Simulation summary

K3Np2O5F2 (space group I4/mmm, tetragonal) by r²SCAN -> density of states effective mass for electrons 6.3 m₀, effective conduction band density of states (300 K) 4e+20 per cm³, separation between the lowest conduction band and the next one of the same spin 0.00 eV, opposite-spin CB edge relative to the overall CB minimum 0.60 eV, mh 7.7 m₀, DOS effective mass m*_DOS (holes) 5.5 m₀
rubidium cadmium oxide Rb2Cd3O4 (space group C2/c, monoclinic) by r²SCAN -> density of states effective mass for electrons 0.29 m₀, effective conduction band density of states (300 K) 3.9e+18 per cm³, energy separation between the two lowest conduction bands 2.58 eV, mh 2.9 m₀, DOS effective mass m*_DOS (holes) 3.6 m₀, effective density of states at the valence band edge at 300 K 1.7e+20 per cm³
NaFeW2O8 (space group P2/c) by r²SCAN+U -> density of states effective mass for electrons 17 m₀, effective conduction band density of states (300 K) 1.8e+21 per cm³, separation between the lowest conduction band and the next one of the same spin 0.04 eV, mh 5.4 m₀, DOS effective mass m*_DOS (holes) 5.4 m₀, effective density of states at the valence band edge at 300 K 3.1e+20 per cm³
SrSiAs2 (space group I-42d, tetragonal) by r²SCAN+rVV10 -> density of states effective mass for electrons 1.0 m₀, effective conduction band density of states (300 K) 2.7e+19 per cm³, energy separation between the two lowest conduction bands 0.51 eV, mh 0.33 m₀, DOS effective mass m*_DOS (holes) 0.35 m₀, effective density of states at the valence band edge at 300 K 5.3e+18 per cm³
indium aluminum nitride InAlN2 (space group I-42d, tetragonal) by r²SCAN -> density of states effective mass for electrons 0.21 m₀, effective conduction band density of states (300 K) 2.3e+18 per cm³, energy separation between the two lowest conduction bands 1.67 eV, mh 1.2 m₀, DOS effective mass m*_DOS (holes) 1.4 m₀, effective density of states at the valence band edge at 300 K 4.1e+19 per cm³
C19H18N2 (space group P-1, triclinic) by r²SCAN+rVV10 -> density of states effective mass for electrons 12 m₀, effective conduction band density of states (300 K) 1e+21 per cm³, energy separation between the two lowest conduction bands 0.11 eV, mh 3.3 m₀, DOS effective mass m*_DOS (holes) 6.4 m₀, effective density of states at the valence band edge at 300 K 4.1e+20 per cm³
Rb7GdFe6O2(PO4)8 (space group P-1, triclinic) by r²SCAN+U -> density of states effective mass for electrons 17 m₀, effective conduction band density of states (300 K) 1.8e+21 per cm³, separation between the lowest conduction band and the next one of the same spin 0.08 eV, opposite-spin CB edge relative to the overall CB minimum 0.01 eV, DOS effective mass m*_DOS (holes) 9.8 m₀, effective density of states at the valence band edge at 300 K 7.6e+20 per cm³
cobalt rhodium oxide Co5RhO8 (space group R-3m, rhombohedral) by r²SCAN+U -> density of states effective mass for electrons 2.1 m₀, effective conduction band density of states (300 K) 7.4e+19 per cm³, separation between the lowest conduction band and the next one of the same spin 0.10 eV, mh 5.5 m₀, DOS effective mass m*_DOS (holes) 15 m₀, effective density of states at the valence band edge at 300 K 1.5e+21 per cm³